Calculated properties

With ωB97X-D3(BJ), we obtain for the gas-phase protolysis Ti(CH3)2Cp2 + HCOOH → Ti(HCOO)(CH3)Cp2 + CH4 a reaction entropy ΔS_r (298 K, 1 bar) of -24.0 J/(mol K) and a ΣZPE(products) − ΣZPE(reactants) of -1.6 kJ/mol.
With ωB97X-D3(BJ), we obtain for Zn(CH₃)₂ + SiH₄ → Zn(SiH₃)(CH₃) + CH₄ (silylation, gas phase) a reaction entropy ΔS_r (298 K, 1 bar) of 5.5 J/(mol K).
With ωB97X-D3(BJ), we obtain for the ligand exchange Zr(N(CH₃)₂)4 + Al(CH₃)₃ → Zr(N(CH₃)₂)3(CH₃) + Al(N(CH₃)₂)(CH₃)₂ in the gas phase a reaction entropy ΔS_r (298 K, 1 bar) of -7.6 J/(mol K) and a ΣZPE(products) − ΣZPE(reactants) of 4.4 kJ/mol.
Calculations on the gas-phase formation of Pt(CH₃)F₅ and Ga(CH₃)₂F from PtF₆ and Ga(CH₃)₃ via ligand exchange with ωB97X-D3(BJ) (remark: a species has a lower, rearranged form; a species is a high-lying triplet, not what would really form) yield a reaction entropy ΔS_r (298 K, 1 bar) of 45.4 J/(mol K) and a ΣZPE(products) − ΣZPE(reactants) of 0.6 kJ/mol.
With ωB97X-D3(BJ), we obtain for PH₃ oxidative addition at Rh(Me-amd)(CO) forming RhH(Me-amd)(PH₂)(CO) in the gas phase (Me-amd: N,N'-dimethylacetamidinate) (remark: the bond is only partly broken in the product) a reaction entropy ΔS_r (298 K, 1 bar) of -157.7 J/(mol K) and a ΣZPE(products) − ΣZPE(reactants) of 6.5 kJ/mol.
Calculations on the gas-phase silylation Co(tmeda)Cl2 + SiHCl3 → Co(SiCl3)(tmeda)Cl + HCl (tmeda: tetramethylethylenediamine) with ωB97X-D3(BJ) yield a reaction entropy ΔS_r (298 K, 1 bar) of -22.0 J/(mol K) and a ΣZPE(products) − ΣZPE(reactants) of -6.4 kJ/mol.
With ωB97X-D3(BJ), we obtain for the gas-phase reaction Al(CH₃)ClI + HI → AlClI₂ + CH₄ a reaction entropy ΔS_r (298 K, 1 bar) of -29.4 J/(mol K) and a ΣZPE(products) − ΣZPE(reactants) of 12.4 kJ/mol.
With ωB97X-D3(BJ), we obtain for GaF₃ + GeH₃ → GaF₂ + GeH₃F (abstraction, gas phase) a reaction entropy ΔS_r (298 K, 1 bar) of 8.9 J/(mol K) and a ΣZPE(products) − ΣZPE(reactants) of 6.5 kJ/mol.
Calculations on the gas-phase reaction Al(CH₃)(NH₂)Cl + NH₃ → Al(NH₂)₂Cl + CH₄ with ωB97X-D3(BJ) yield a reaction entropy ΔS_r (298 K, 1 bar) of -18.8 J/(mol K) and a ΣZPE(products) − ΣZPE(reactants) of 0.7 kJ/mol.
Calculations on the gas-phase reaction Al(CH₃CH(CH₃)O)(CH₃)₂ + HBr → Al(CH₃)₂Br + CH₃CH(CH₃)OH with ωB97X-D3(BJ) yield a reaction entropy ΔS_r (298 K, 1 bar) of 18.5 J/(mol K) and a ΣZPE(products) − ΣZPE(reactants) of 12.0 kJ/mol.
With ωB97X-D3(BJ), we obtain for the gas-phase ligand exchange Pt(MeCp)(CH3)3 + Zn(C2H5)2 → Pt(C2H5)(MeCp)(CH3)2 + Zn(C2H5)(CH3) a reaction entropy ΔS_r (298 K, 1 bar) of -6.2 J/(mol K).
With ωB97X-D3(BJ), we obtain for the gas-phase ligand exchange between Hf(N(CH₃)₂)4 and SiH₂I₂ giving Hf(N(CH₃)₂)3I and SiH₂IN(CH₃)₂ a reaction entropy ΔS_r (298 K, 1 bar) of -10.2 J/(mol K) and a ΣZPE(products) − ΣZPE(reactants) of 8.2 kJ/mol.